- La₂Pt₅Si₂ in P4/mmm: HSEsol cell volume per atom 18 A^3/atom
- Sr₃Pd in P6₃22: MACE-MPA-0 (machine-learned potential) cell volume per atom 43 A^3/atom